Calculated properties

Q: What does r2SCAN+SOC give for ZrTaNb4N6 (P3m1)?
A: The density of states within about 0.4 eV of the Fermi level is 0.236 states/eV per atom.

Task: estimate the DFT-HSE06 result for a neutral Pt-site vacancy in AlCuPtIr (F-43m) (simulation box of 32 atoms).
Answer: density of states within about 0.4 eV of the Fermi level 0.273 states/eV per atom

Task: estimate the HISS result for Cd substituting for Mo in Mo (Im-3m) (1 in 32) (remark: doubtful).
Answer: density of states within about 0.4 eV of the Fermi level 0.404 states/eV per atom

Q: What does r2SCAN+rVV10 give for a substitutional Co impurity at the Ni site in Ni2NbSi2 (I4/mmm) (1 in every 10 substituted)?
A: The density of states within about 0.4 eV of the Fermi level is 0.475 states/eV per atom, the spin polarisation near the Fermi level is -8.74 %, the net spin moment of the cell is 2.389 μB and the largest spin moment on one atom is 1.044 μB.